Simulation summary

* Zr3Pd4Zn4 (Immm): r2SCAN meta-GGA Zr-4d N(E_F) per eV per Zr atom 1.33, Pd-4d N(E_F) per eV per Pd atom 0.27, Zn-3d N(E_F) per eV per Zn atom 0.010
* Fe6OF11 (Amm2): r2SCAN+U K_0 115 GPa
* Y2FeRh4B4 (Fmmm), Mössbauer hyperfine parameters of 57Fe: r2SCAN meta-GGA Fe Mössbauer isomer shift with respect to α-iron -0.04 mm/s, iron quadrupole splitting Δ -0.50 mm/s, principal EFG component V_zz at the Fe site -2.75 ×10²¹ V/m², EFG asymmetry parameter η at the Fe site 0.77
* La2Rh4BiSb3 (P-4m2): r2SCAN meta-GGA plasma frequency ω_p 3.48 eV, √⟨v_F²⟩ 4.35 ×10⁵ m/s, ρλ 18.9 ×10⁻¹⁶ Ω m², ω_p,min 2.45 eV, highest plasma frequency ω_p in any direction 3.90 eV, product of resistivity and electron mean free path along the most favourable axis 15.5 ×10⁻¹⁶ Ω m²